Computed values

At the r²SCAN+D3(BJ) level, a 2D sheet of hafnium niobium selenide HfNb2Se6 (C2/m) (1 monolayer) shows a cleavage energy of 0.44 J m-2.
According to PBEsol, the titanium gallium nitride Ti4GaN2 (Cmcm) has a density of states N(E) averaged over approximately EF ± 0.4 eV of 0.457 states/eV per atom.